crystal & space group & theory & remark & alloy formation enthalpy from the Pa3̄ parent compounds RuSe₂ and OsSe₂ [meV per atom] \\
\hline
OsRu₃Se₈ & R3̄, No. 148 & mBEEF & doubtful: it includes the strain energy of another functional's geometry & -1.028 \\